Calculated properties

GaAl4BP6 (space group Cm)
functional: DFT-r2SCAN
minimum distance from P to its nearest neighbors: 1.994 Å
d_max from P to its first coordination shell: 2.430 Å

GaWP (space group C2, No. 5)
functional: DFT-r2SCAN
minimum distance from P to its nearest neighbors: 2.433 Å
d_max from P to its first coordination shell: 3.161 Å

In2Sc2P3F3 (space group C2, No. 5)
functional: DFT-HSE06
minimum distance from P to its nearest neighbors: 2.441 Å
d_max from P to its first coordination shell: 2.703 Å

Sr6AsP2At3 (space group C2/m)
functional: DFT-r2SCAN
minimum distance from P to its nearest neighbors: 3.035 Å
d_max from P to its first coordination shell: 3.048 Å

ordered Sc2P0.5As0.5Bi (space group P2/m, No. 10)
functional: DFT-r2SCAN
minimum distance from P to its nearest neighbors: 2.708 Å
d_max from P to its first coordination shell: 2.714 Å

Al3Ga3Sb2PAs3 (space group Cm, No. 8)
functional: DFT-HSE06
minimum distance from P to its nearest neighbors: 2.359 Å
d_max from P to its first coordination shell: 2.435 Å

ordered In0.6Al0.4P0.2Sb0.8 (space group Cm, No. 8)
functional: DFT-HSE06
minimum distance from P to its nearest neighbors: 2.391 Å
d_max from P to its first coordination shell: 2.595 Å